Simulation summary

r2SCAN + spin-orbit coupling gives CsBa2(N3)5 in Pnma, No. 62 a valence spin splitting of 0.00 meV, a valence spin splitting coefficient α of 0.00 eV Å, a conduction spin splitting of 0.00 meV and a conduction spin splitting coefficient α of 0.00 eV Å.